[r²SCAN] AgBa₂F₈ (No. 71), at 300 K: lattice contribution to the thermal conductivity parallel to a = 1.2 W/m-K, κ_L along b = 1.5 W/m-K, phonon thermal conductivity parallel to c = 1.0 W/m-K
[r²SCAN] O₄RhTa (No. 109), at 600 K: median mean free path of heat-carrying phonons = 34 nm, median speed of heat-carrying phonons = 2.9 km/s, κ-weighted median phonon relaxation time = 8.7 ps
[r²SCAN] Ca2MgRuO6 (P21/c), at 300 K: lattice thermal conductivity κ_L = 5.2 W/m-K, phonon thermal conductivity of the isotopically pure crystal = 5.3 W/m-K, κ_ph with boundary scattering for 100 nm grains = 3.8 W/m-K, thermal diffusivity of the lattice = 1.8 mm²/s, isochoric volumetric heat capacity = 2.86 MJ/(m³ K), heat-capacity-weighted relative anharmonic linewidth (% of phonon frequency) = 2.0
[r²SCAN] SrBr2·H2O (Pnma): specific heat at constant volume at 298 K = 0.425 J g⁻¹ K⁻¹
[r2SCAN+U] CrGeSbO6 (P42nm): Cr RMS displacement per axis at 298 K = 0.050 Å, Ge RMS displacement per axis at 298 K = 0.051 Å, Sb RMS displacement per axis at 298 K = 0.047 Å, O RMS displacement per axis at 298 K = 0.066 Å
[r²SCAN] Hf₃Ni₂Si₃ (No. 63): maximum phonon frequency = 416 cm-1, average phonon wavenumber = 223 cm-1, Debye temperature θ_D from the average phonon frequency = 428 K, largest frequency gap in the phonon band structure = 76 cm-1, E_ZPE = 41.5 meV per atom, specific heat at constant volume at 298 K = 0.241 J g⁻¹ K⁻¹
[r2SCAN with spin–orbit coupling] Cu₂SeSiTe₂ (No. 36) (remark: The undoped crystal's own electrons and holes change the coefficient by 10 μV/K or more up to 10¹⁹ per cm³ at 600 K and up to 10²⁰ at 900 K, and the second set's often at heavier doping and lower temperature too. Those values, of which some even have their sign reversed, hang on the gap, and on giving electrons and holes the same relaxation time. r2SCAN usually makes a gap too narrow. HSE06 gives these bands a gap of 0.94 eV): intrinsic S at T = 300 K (DOS scattering model) = -395 uV/K, intrinsic S at T = 600 K (DOS scattering model) = -219 uV/K, intrinsic S at T = 900 K (DOS scattering model) = -130 uV/K
[r²SCAN] Li₁₆N₈Nb₂O (No. 148): highest polar longitudinal optical phonon frequency = 815 cm-1